r²SCAN run on antifluorite potassium selenide (space group Fm-3m) (remark: doubtful) finished: hole effective mass (harmonic mean over directions) = 8.336 m_e
GGA-PBEsol run on Zn4Sb2S (space group P4/mmm) finished: average volume per atom = 22.0 A^3/atom
LDA (VWN) run on HgMg2O3 (space group P-3m1) (remark: doubtful) finished: hole effective mass (harmonic mean over directions) = 1.036 m_e
LDA run on AlGaIn4As6 (space group Cm) finished: average volume per atom = 25.7 A^3/atom